Y₂Sc₂O in P4/mmm
functional: MACE-MPA-0 (machine-learned potential)
elastic tensor component C44: 66.60 GPa
VRH Poisson's ratio: 0.240
longitudinal acoustic velocity (polycrystalline average): 5.648 km s⁻¹
vt (polycrystal): 3.302 km s⁻¹
elastic Debye temperature θD: 389.7 K

potassium hexafluoroiodate in R-3
functional: SevenNet-0 (machine-learned potential)
remark: doubtful
elastic tensor component C44: 6.68 GPa
VRH Poisson's ratio: 0.392
longitudinal acoustic velocity (polycrystalline average): 2.479 km s⁻¹
vt (polycrystal): 1.046 km s⁻¹
elastic Debye temperature θD: 135.8 K